Zr3Au6Fe2Co (C2/m, No. 12)
functional: r²SCAN
θ_D^el: 237.9 K

Zr2ZnC (R-3m)
functional: GGA-PBEsol
θ_D^el: 460.2 K

CrRh2Sn (I4/mmm, No. 139), +2% uniaxial strain along [110]
functional: rev-vdW-DF2+SOC
total magnetic moment per atom: 0.00 μB/atom

K2MnCl4Br2 (I4/mmm, No. 139), -1.2% biaxial strain in the (001) plane
functional: HSE
largest atomic spin magnetic moment: 3.314 Bohr magnetons
strain energy per atom: 0.535 meV/atom
mean in-plane stress σ_∥ (positive = tensile): -0.280 GPa